crystal & symmetry & case & theory & film thickness t between the outermost non-hydrogen atom centers [Å] & d$_{min}$ (non-H atoms only) [Å] \\
\hline
Si$_2$GeSn & Ama2, No. 40 & (100) face, H-passivated thin film, t = 10.0 Å & DFT (r2SCAN) & 8.880 & 2.386 \\